Computed values

Formula & Case & Method & Remark & Result \\
\hline
gaseous TaBr2 & - & PBE0-D3(BJ) & a ground state's spin is unsure & Ta-Br bond distance, center to ligand 2.422 Å; intrinsic atomic orbital partial charge on the central tantalum 0.65 e; central-atom Ta charge from Bader charge analysis 1.19 e \\
the product complex of the gas-phase ligand exchange TaBr5 + Zn(C2H5)2 → Ta(C2H5)Br4 + Zn(C2H5)Br & singlet & ωB97X-D3(BJ) & - & tantalum–bromine distance for the bond that the reaction cleaves 2.64 Å; Mayer bond index of the Ta-Br bond that the reaction cleaves 0.72; zinc–carbon distance for the bond that the reaction cleaves 4.50 Å; Mayer bond index of the Zn-C bond that the reaction cleaves 0.00; r_Ta–C (bond formed during the reaction) 2.13 Å; Ta-C Mayer bond order (bond formed by the reaction) 1.13 \\
post-reaction complex for the gas-phase ligand metathesis TaBr₅ + AlH₃ → TaHBr₄ + AlH₂Br & S = 0 & ωB97X-D3(BJ) & - & tantalum–bromine distance for the bond that the reaction cleaves 4.60 Å; Mayer bond index of the Ta-Br bond that the reaction cleaves 0.00; aluminum–hydrogen distance for the bond that the reaction cleaves 2.30 Å; Mayer bond index of the Al-H bond that the reaction cleaves 0.06; r_Ta–H (bond formed during the reaction) 1.75 Å; Ta-H Mayer bond order (bond formed by the reaction) 0.87 \\